Computed values

## anatase TiO2 with 1 Er for Ti and 1 Ta for Ti in 16 formula units, lowest arrangement found, stress-free, space group P1
r²SCAN+rVV10 results
remark: not checked against measurements; 4f levels left out
fractional contribution of oxygen to the valence band edge: 0.96
normalized projection of the CBM onto Ti atoms: 0.93

## 4H-CSi (P6₃mc), Ga–H complex (Ga(Si)–Hᵢ), quasi-cubic Si site, spin moment 1 μB in charge state -1 and 0 μB in charge state -2
HSE06 hybrid DFT results
remark: one charge is never the lowest (negative U); the pair isn't bound at some charges; such values missed their lab check
emission FWHM at 0 K for electron capture in charge state -1: 0.57 eV
FWHM at 0 K of the luminescence from hole capture by a centre of charge -2: 0.48 eV

## wurtzite AlN (P6₃mc), Pd at the Al position (Pd(Al)), charge state -3, free-carrier scattering neglected, directionally averaged
r²SCAN + T-matrix and Boltzmann transport results
remark: this method missed its lab check on dopants that give free carriers; the defect's scattering is probably a little low
defect density required to reduce the lattice thermal conductivity by 10% at 300 K: 2e+18 cm^-3
defect density required to reduce the lattice thermal conductivity by 50% at 300 K: 2.8e+19 cm^-3

## HfO₂ (Pca2₁), F–La complex (F(O)–La(Hf)), charge +1, spin 1/2, on the O site with 3 Hf at a mean 2.10 Å, about C1 symmetry, nucleus: Hf with 7 O at 2.02 to 2.26 Å, 2.1 Å from the atom with the most spin
r²SCAN on HSE06 geometries results
remark: a lower, rearranged state exists; the electron may be partly the host's own
Voronoi atomic spin population ρ: -0.011 electrons

## second transition state in the aqueous cleavage of the Sn-O bond of Sn(OH)3-OSn(OH)2CH3 (a cluster model of a tin-oxo resist) by HF, 3 further explicit waters, etchant at 1 mol/L, a path on which the metal first binds the new group; at this point: Sn-O breaks
B3LYP-D4/C-PCM results
tin–oxygen separation along the bond to the leaving group: 3.238 Å
magnitude of the unstable-mode frequency: 102 1/cm

## unsupported (0001) nanosheet of 7 cation layers taken from the wurtzite polymorph of ZnO (P6_3mc), 2×2 cell, with 2 × (OH⁻ added on the positive face and H⁺ added on the negative face), doped with 2 N for O and 1 O vacancy per 36 Å² cell, dopants in the outermost cation layer at the polarization's negative face
one-shot HSE06 on r²SCAN+rVV10 orbitals and geometries results
remark: not checked against measurements; sensitive to the arrangement of H; the k-mesh can miss a band edge
IP of the P+ surface: 4.62 eV
IP on the negative side of the polarization: 5.43 eV
EA (positive polar face): 2.97 eV
EA of the negatively polarized surface: 3.79 eV
calculated band gap (counting any surface states): 1.64 eV

## gaseous CrO2Et2⁻, doublet, anion of: diethyldioxochromium
ωB97X-D3(BJ) results
vibrational zero-point energy: 3.683 eV

## gas-phase oxidative addition Rh(EtCp) + HBr → RhH(EtCp)Br
collision theory for hard spheres 5 Å across results
remark: not checked against measurements; no saddle was found, and the real rate may be far lower; one step's saddle wasn't found in DFT; needs a change of spin, so may be far slower; may be far slower at low pressure
log10 of the upper limit to the high-pressure rate constant (cm³ molecule⁻¹ s⁻¹) for the singlet pathway at 100 °C: -9.5
log10 of the upper limit to the high-pressure rate constant (cm³ molecule⁻¹ s⁻¹) for the singlet pathway at 200 °C: -9.5
log10 of the upper limit to the high-pressure rate constant (cm³ molecule⁻¹ s⁻¹) for the singlet pathway at 300 °C: -9.4
log10 of the upper limit to the high-pressure rate constant (cm³ molecule⁻¹ s⁻¹) for the singlet pathway at 400 °C: -9.4